Simulation summary

Crystal & Symmetry & Functional & Average of the 6 shortest interatomic distances from the Na site [angstrom] \\
\hline
sodium azide (NaN3) & C2/m & r2SCAN & 2.478 \\
Rb2NaTlI4 & P2/m & HSE06 & 3.399 \\